Within r²SCAN, Ta3Ru4Zn [P4/mmm] is found to have a modulus of the zinc nuclear quadrupole coupling e²Qq/h of 0.725 MHz and a highest nuclear quadrupole resonance frequency of zinc of 0.217 MHz. Hf6CoZn2 [P-62m] was studied in r²SCAN, where its modulus of the zinc nuclear quadrupole coupling e²Qq/h equals 20.7 MHz and its highest nuclear quadrupole resonance frequency of zinc equals 6.20 MHz. Within r²SCAN, Ho4CoCd [F-43m] is found to have a reflectivity at 450 nm of 60 %, a reflectivity at 550 nm of 53 %, a reflectivity at 633 nm of 52 % and a reflectivity at 650 nm of 54 %. Within HSE06, V2MoTe5Se [Cm] is found to have a computed Eg of 0.30 eV. Within r²SCAN+rVV10, Y6RuI10 [P-1] is found to have an average electron effective mass of 7.30 mₑ. Sr2Bi [I4/mmm] was studied in r²SCAN+rVV10, where its second-order elastic constant C11 equals 50.6 GPa, its second-order elastic constant C12 equals 11.5 GPa, its second-order elastic constant C13 equals 14.4 GPa, its second-order elastic constant C33 equals 77.5 GPa, its second-order elastic constant C44 equals 18.6 GPa and its second-order elastic constant C66 equals 24.7 GPa. NpIr5P2 [Immm] was studied in r²SCAN, where its Np 6d PDOS at EF (states/eV/Np atom) equals 0.14, its Np 5f PDOS at EF (states/eV/Np atom) equals 0.33, its Ir 5d PDOS at EF (states/eV/Ir atom) equals 0.28 and its P 3p PDOS at EF (states/eV/P atom) equals 0.051. Na3Ba3Sb2As [P-62m] was studied in r²SCAN+rVV10, where its atomic volume equals 33.5 Å^3/atom. Within HSE06, LaZnBiO [P4/nmm] is found to have a computed Eg^dir of 0.56 eV and a computed Eg (with SOC) of 0.00 eV. Within r²SCAN, AgGa8Al5 [I-4] is found to have a zz component of the Ag electric-field-gradient tensor in its principal axis system of -5.71 ×10²¹ V/m² and an EFG asymmetry parameter η at the Ag site of 0.00. VFe2Co [P4/mmm] was studied in r²SCAN, where its interband part of Im ε(ω) at a photon energy of 0.5 eV equals 34, its interband part of Im ε(ω) at a photon energy of 0.75 eV equals 38, its interband part of Im ε(ω) at a photon energy of 1 eV equals 32, its interband part of Im ε(ω) at a photon energy of 1.25 eV equals 23, its interband part of Im ε(ω) at a photon energy of 1.5 eV equals 20 and its interband part of Im ε(ω) at a photon energy of 2 eV equals 24. C11H16Ag4I4N4 [P2/c] was studied in r²SCAN, where its bandgap (r2SCAN, SOC not included) equals 2.89 eV.